hexafluorobutadiene adsorbed on fluorinated bixbyite In2O3(111), with 3.4 bridging F per nm² (coverage 0.56 per nm², intact) was studied in RPBE-D3//r2SCAN+rVV10 (remark: not checked against measurements; electrons probably enter the slab's conduction band, so it's sensitive to the cell and method; a lower structure may have been missed; a bond of the surface opens), where its binding energy to the surface (negative if bound) equals -1.22 eV.

CH3 adsorbed on the Cl-precovered Si-terminated C54-TiSi2(111) surface (10.3 Cl/nm²) (1.36 nm² cell) was studied in RPBE//rev-vdW-DF2 (remark: the same calculation in rev-vdW-DF2 missed its lab check on clean surfaces; the surface itself rearranges; the layer rearranges into a lower form than its reference; an adsorbed state may be short-lived; the layer has a lower arrangement that the search missed; may include a further rebuilding of the surface), where its ΔE_ads (negative for stable adsorption) equals -1.03 eV.

Within r2SCAN+rVV10, MoO2Cl2 adsorbed on fluorinated rutile GeO2(110), with 5.6 terminal F and 5.6 bridging F per nm² (coverage 0.93 per nm², intact) (remark: not checked against measurements; depends on the slab's thickness; at best metastable, as a reacted form is lower in r2SCAN+rVV10) is found to have a binding energy to the surface (negative if bound) of -0.50 eV.

Within r2SCAN+rVV10//rev-vdW-DF2, adsorbed H2 on Al-terminated Al3Ti(110) carrying 6.4 pre-adsorbed I per nm² (1.4 nm² cell) (remark: the same calculation in rev-vdW-DF2 missed its lab check on clean surfaces; the layer has a lower arrangement that the search missed) is found to have a ΔE_ads (negative for stable adsorption) of -0.05 eV and a change in adsorption energy relative to the clean surface (positive = weaker binding) of 0.00 eV.

Ru(Me-amd)2(CO)2 adsorbed on Ru(0001) precovered with 5.0 CH3 per nm² (1.59 nm² cell, Me-amd: N,N'-dimethylacetamidinate) was studied in r2SCAN+rVV10//rev-vdW-DF2 (remark: the same calculation in rev-vdW-DF2 missed its lab check on clean surfaces), where its ΔE_ads (negative for stable adsorption) equals -2.63 eV.

Within r2SCAN+rVV10//rev-vdW-DF2, NH3 on Mo(321) in the presence of preadsorbed acac (1.8 ligands/nm²) (1.67 nm² cell, acac: acetylacetonate) (remark: the same calculation in rev-vdW-DF2 missed its lab check on clean surfaces; the layer has a lower arrangement that the search missed) is found to have a ΔE_ads (negative for stable adsorption) of -1.26 eV.

C2H6 adsorbate on bixbyite Y2O3(111) bearing 3.1 bridging F per nm² from fluorination (coverage 0.52 per nm², intact) was studied in RPBE-D3//r2SCAN+rVV10 (remark: not checked against measurements), where its binding energy to the surface (negative if bound) equals -0.43 eV.

SiHCl3/CH2CHCH2-covered δ-Ni2Si(100) (b < a < c, Ni-terminated, 2.9 CH2CHCH2/nm²) (1.05 nm² cell) was studied in rev-vdW-DF2 (remark: this method missed its lab check on clean surfaces; the layer rearranges into a higher form than its reference, and a lower one may exist; a pose with a barely broken bond is lower; an adsorbed state may be short-lived), where its ΔE_ads (negative for stable adsorption) equals -0.67 eV.

Al(CH3CH(CH2)CH3)2F adsorbed on Al-terminated Ni2Al3(10-11) was studied in RPBE//rev-vdW-DF2 (remark: the same calculation in rev-vdW-DF2 missed its lab check), where its ΔE_ads (negative for stable adsorption) equals -0.84 eV and its formation energy (reference phases: Al(s), CH4(g), HF(g), H2(g)) equals 4.20 eV.

Within rev-vdW-DF2, O3(ads) on Ir(211) precovered with cyclopentadienyl (Cp) groups at 1.6 per nm² (1.82 nm² cell) (remark: this method missed its lab check on clean surfaces; includes a transfer of charge that depends on the cell, and is probably overstated; an adsorbed state may be short-lived; only a state on top of the layer, and a chemisorbed one may have been missed; it may split as it lands) is found to have a ΔE_ads (negative for stable adsorption) of -0.77 eV.

Within r2SCAN+rVV10, Hf(OtBu)4 adsorbed on Si0.5Ge0.5(100)-(2×1), with one H on each dimer atom (coverage 0.41 per nm², intact) (remark: not checked against measurements; one random arrangement of the alloy) is found to have a binding energy to the surface (negative if bound) of -0.72 eV.

TaI5* on Al-terminated Al3Ta(110) precovered with 17.2 Al*/nm² (1.4 nm² cell) was studied in r2SCAN+rVV10//rev-vdW-DF2 (remark: the same calculation in rev-vdW-DF2 missed its lab check on clean surfaces; the surface itself rearranges), where its ΔE_ads (negative for stable adsorption) equals -2.00 eV.

PF3/RhSi(011) (MnP-type, b < a < c setting, Si-terminated) with 15.2 Si/nm² preadsorbed (1.58 nm² cell) was studied in RPBE//rev-vdW-DF2 (remark: the same calculation in rev-vdW-DF2 missed its lab check on clean surfaces), where its ΔE_ads (negative for stable adsorption) equals 0.18 eV.

Within rev-vdW-DF2, atomic Cl adsorbed on Ru/Si-terminated CsCl-type RuSi(110) precovered with 7.2 Cl per nm² (0.97 nm² cell) (remark: this method missed its lab check on clean surfaces) is found to have a ΔE_ads (negative for stable adsorption) of -2.68 eV and a change in adsorption energy relative to the clean surface (positive = weaker binding) of 0.36 eV.

Within r2SCAN+rVV10, atomic N adsorbed on hydroxylated α-Al2O3(1-102), with 4.1 terminal OH and 4.1 bridging OH per nm² (coverage 0.82 per nm²) (remark: not checked against measurements; at best metastable, as a reacted form is lower in r2SCAN+rVV10; a bond of the surface opens) is found to have a binding energy to the surface (negative if bound) of -1.14 eV and an adsorption energy using one-half the total energy of free N2 as the zero of 3.66 eV.

C2H4 on the fluorinated anatase TiO2(101) surface, terminal F 5.2 nm⁻², bridging F 5.2 nm⁻² (coverage 0.86 per nm², intact) was studied in r2SCAN+rVV10 (remark: not checked against measurements), where its binding energy to the surface (negative if bound) equals -0.23 eV.

Within rev-vdW-DF2//r2SCAN+rVV10, adsorbed PH3 on a hydroxylated monoclinic ZrO2(-111) slab with 2.3 terminal OH, 2.3 bridging OH and 2.3 H2O per square nanometre (coverage 0.75 per nm², intact) (remark: not checked against measurements) is found to have a binding energy to the surface (negative if bound) of -0.56 eV.

Within rev-vdW-DF2, OH/W2N(001) (clean surface, tetragonal β-Mo2N-type phase) (coverage 0.68 per nm², intact) (remark: the same calculation in r2SCAN+rVV10 missed its lab check; the clean slab may have lower forms; the surface is metastable, as it has a lower form; a bond of the surface opens) is found to have a binding energy to the surface (negative if bound) of -4.29 eV.

CH3 adsorbed on the silicon-terminated (112) face of tetragonal MoSi2 already covered with 6.5 bromine atoms per square nanometer (1.24 nm² cell) was studied in optB88-vdW//rev-vdW-DF2 (remark: the same calculation in rev-vdW-DF2 missed its lab check on clean surfaces; the surface itself rearranges; the layer rearranges into a higher form than its reference, and a lower one may exist; the layer has a lower arrangement that the search missed), where its ΔE_ads (negative for stable adsorption) equals -2.64 eV and its change in adsorption energy relative to the clean surface (positive = weaker binding) equals 0.18 eV.

acetic acid adsorbed on fluorinated hexagonal La2O3(0001), with 15.0 F per nm² (coverage 0.83 per nm², intact) was studied in ωB97M-V//r2SCAN+rVV10 (remark: not checked against measurements; one of several forms of this termination; the surface is metastable, as it has a lower form), where its binding energy to the surface (negative if bound) equals -1.11 eV.

Within RPBE-D3//r2SCAN+rVV10, atomic N adsorbed on Ge(111), with one Cl on each top Ge atom (coverage 0.80 per nm²) (remark: not checked against measurements; a bond of the surface opens) is found to have a binding energy to the surface (negative if bound) of -2.80 eV and an adsorption energy using one-half the total energy of free N2 as the zero of 2.25 eV.

SiMe3(NMe2) adsorbed on bare 4H-SiC(11-20) (coverage 0.93 per nm², intact) was studied in RPBE-D3//r2SCAN+rVV10 (remark: the same calculation in r2SCAN+rVV10 missed its lab check; at best metastable, as a reacted form is lower in r2SCAN+rVV10), where its binding energy to the surface (negative if bound) equals -1.57 eV.

Within HSE06-D3//r2SCAN+rVV10, the NH2/GaP(110) adsorption system with a bare substrate (coverage 0.80 per nm², intact) (remark: the same calculation in r2SCAN+rVV10 missed its lab check) is found to have a binding energy to the surface (negative if bound) of -1.70 eV.

Within optB88-vdW//rev-vdW-DF2, atomic Cl adsorbed on Si-terminated TaSi2(10-12) precovered with 11.8 Si per nm² (1.53 nm² cell) (remark: the same calculation in rev-vdW-DF2 missed its lab check on clean surfaces) is found to have a ΔE_ads (negative for stable adsorption) of -3.70 eV and a change in adsorption energy relative to the clean surface (positive = weaker binding) of -0.13 eV.